We ran r2SCAN with HSE06 band edges on K on Cs's site in CsLiCN2 [P2/c] and found that its ε(0/-) − Ev is 3.89 eV and its Ec − ε(0/-) is 0.13 eV.
When the N–Ta antisite pair in θ-TaN (charge: 0) is calculated with r²SCAN, the formation energy of a close antisite pair is 19.40 eV.
We ran HSE06 on Ti on Si's site next to a vacancy of Si in 4H-SiC [P63mc] (remark: Ti_Si–v_Si(-1) can rearrange into a lower defect; Ti_Si–v_Si can rearrange into a lower defect; another spin is within 0.1 eV) and found that its total magnetization for charge state q = -1 is 3 Bohr magnetons.
When a substitutional chlorine impurity at the oxygen site (ClO) in Ti2O(PO4)2 [P-1, no. 2] (2i site at (0.13, 0.78, 0.98)) is calculated with r2SCAN with HSE06 band edges (remark: further charges may be stable), the ε(+/0) − Ev is 3.54 eV and the Ec − ε(+/0) is 1.25 eV.
We ran r²SCAN on a dilute S solute in Cu3Sn [P63/mmc] (remark: it replaces Sn) and found that its enthalpy of solution at saturation is 1.59 eV and its ΔV is -2.5 Å³ per solute atom.
When the o-Zr3N4 (001) surface (terminated by N over N, Zr and Zr, from the bulk band edges) is calculated with r²SCAN, the ionisation energy is 5.56 eV.
We ran HSE06 on a substitutional ytterbium impurity at the copper site (YbCu) in CuAlSeS [I212121, no. 24] and found that its ε(+/-) − Ev is 2.32 eV and its Ec − ε(+/-) is 0.30 eV.
We ran r2SCAN with HSE06 band edges on a substitutional magnesium impurity at the gallium site (MgGa) in Y3Ga5O12 garnet (at (0, 0, 0), Wyckoff 16a) (remark: further charges may be stable) and found that its number of unpaired electrons in the 0 charge state is 1 and its number of unpaired electrons in the -1 charge state is 0.00.